A gain peak (mostly the O-H stretch of hydrogen-bonded OH bonded to three Mg; the higher in wavenumber of 2 such) in the infrared difference spectrum (after less before, reacting groups only, field normal to the surface, 20 cm-1 line width) of the step O-H* + Hf(NMe2)4 → O-Hf(NMe2)3* + HNMe2 on MgO(111) bearing 13.1 bridging OH per nm² (in-plane cell area of 0.9 nm²) was studied in r²SCAN+rVV10 (remark: such values missed their lab check in r2SCAN+rVV10; the product may have lower forms), where its harmonic wavenumber equals 3622 cm-1. 2H-WSe2 (P63/mmc) with a substitutional Te_Se density of 3.2×10²⁰ cm⁻³ (1% of the Se sublattice) (layered bulk crystal, periodic neutral dopants, pristine r2SCAN+rVV10 cell, no SOC) was studied in TASK on r²SCAN+rVV10 geometries (remark: not checked against measurements), where its band velocity relative to the undoped band's (corrected for the array's band folding, conduction band, at the level that one electron per dopant would reach) equals 1.01, its spectral weight kept by the unfolded band (conduction band, at the level that one electron per dopant would reach) equals 99 %, its share of the band on Te (conduction band, at the level that one electron per dopant would reach) equals 0.6 % and its share of the band on the replaced atom before doping (conduction band, at the level that one electron per dopant would reach) equals 0.4 %. Within r²SCAN+rVV10, the band of the bend of OH bonded to Si (mixed with the Si-O stretch of OH bonded to Si; motion of the slab's own bonds; 2 modes per cell) at the reacting site after the step O-HfI3* + H → O-HfI2* + HI (earlier: HfI4 binds at O-H and loses I as HI) on SiO2(101) (α-cristobalite, 4.9 single silanols/nm²) (in-plane cell area of 1.6 nm²) (remark: such values missed their lab check in r2SCAN+rVV10; the product may have lower forms) is found to have a harmonic wavenumber of the band's lowest mode of 915 cm-1 and a harmonic wavenumber of the band's highest mode of 924 cm-1. a 180°-rotated stack of CdI2-type monolayer ZnCl2 on monolayer PtS2 with AbC AcB registry (atomic planes listed from the bottom, A/B/C for anions, layers strained to share one in-plane unit cell) was studied in rev-vdW-DF2 (remark: not checked against measurements), where its valence band maximum relative to the vacuum above equals -6.323 eV and its conduction band minimum relative to the vacuum above equals -4.591 eV. the transition state of the gas-phase ligand exchange Mo(CH2CHCH2)Cp(CO)2 + BCl3 → MoCpCl(CO)2 + BCl2CH2CHCH2 (singlet path, step 1 of 2) was studied in ωB97X-D3(BJ), where its magnitude of the imaginary frequency equals 193 cm-1 and its total Hirshfeld charge on the first reactant's atoms equals 0.50 e. Hf at the symmetric Σ17 [001] tilt grain boundary with (530) boundary plane in bcc Mo (solute concentration at the boundary of 1 atom/0.87 nm²) was studied in DFT (PBEsol) (remark: only its sign in r2SCAN was checked against measurements), where its Rice-Wang change in the work of separation per solute atom (negative if embrittling) (solute at its most stable site on either fracture surface) equals -0.41 eV. Within harmonic transition-state theory on rev-vdW-DF2, the reaction CH3CHCHC* → CH3CCHC* + H* on Ir(100) (remark: this method missed its lab check on barriers) is found to have a log10 of the forward rate constant in s⁻¹ (200 °C) of 7.5, a log10 of the forward rate constant in s⁻¹ (300 °C) of 8.4, a log10 of the forward rate constant in s⁻¹ (400 °C) of 9.0 and a log10 of the backward rate constant in s⁻¹ (300 °C, per site at unit coverages) of 5.7. Within r²SCAN+rVV10, bare m-ZrO2(001) with adsorbed BCl3 (coverage 0.93 per nm², reacted: split into BCl2 (on O and Zr) and Cl (on Zr), 1 B-Cl bond opened) (remark: not checked against measurements; the surface is metastable, as it has a lower form; other products may be lower) is found to have a reactive adsorption energy from the gas (negative if exothermic) of -4.60 eV. Within hybrid DFT (HSE06), As_{Ga} in ordered Ga0.75Al0.25P (space group P-43m, cubic) (atomically ordered alloy) is found to have an emission width at 300 K (hole capture at charge 0) of 0.24 eV. Within r²SCAN+rVV10, polar orthorhombic (Pca21) Hf0.5Zr0.5O2 with Sr on 6.25% of the cation sites and compensating vacancies on 3.12% of the O sites (clamped to the polar phase's (001) plane at -2% biaxial strain, in its own lowest orientation, one quasi-random Hf15Zr15Sr2O62 cell) is found to have an effective coordination number of O of 3.3 and a mean bond length of O of 2.131 Å. One impact of a neutral 25 eV Xe atom on Cl/Si0.5Ge0.5(100)-(2×1) at a coverage of 1 Cl per dimer atom (perpendicular incidence, path 0.53 Å from Cl lying 2.0 Å above the top and 1.22 Å from Ge lying at the top itself, slab temperature 0 K) was studied in DFT (r2SCAN) (remark: not checked against measurements; a longer run might end differently; the slab is thin for this impact; one trajectory, not a mean), where its lasting energy change (of the relaxed slab and whatever left it, at rest, over the untouched slab and the free projectile) equals 4.85 eV. Within HSE06 ΔSCF on r²SCAN+rVV10 geometries, a C atom (bonded to 3 H and C; one of 2 alike) of intact adsorbed acetylacetone (enol) on 4H-SiC slab with a bare (11-20) face (adsorbed at a surface density of 0.93 × 10¹⁴ per cm²) (remark: not checked against measurements; at best metastable, as a reacted form is lower) is found to have a core-level C 1s binding-energy shift (relative to C bonded to 3 H and C in gaseous Hacac, a mean over 2 such atoms) of -1.60 eV.